The silicon-nitrogen pair (Si_La–N_O) in hexagonal La2O3 (charge -1, spin 1/2, on the O site with 4 La at a mean 2.39 Å, about C1 symmetry, nucleus: La with 7 O at 2.33 to 2.85 Å, 3.76 Å from the atom with the most spin) was studied in r²SCAN on HSE06 geometries (remark: this charge is never the stable one; the cell is far too small for this state; the isotropic part lacks core polarization), where its ¹³⁹La isotropic hyperfine coupling constant equals 56.8 MHz and its b(¹³⁹La) (A∥ = a_iso + 2b) equals 5.23 MHz.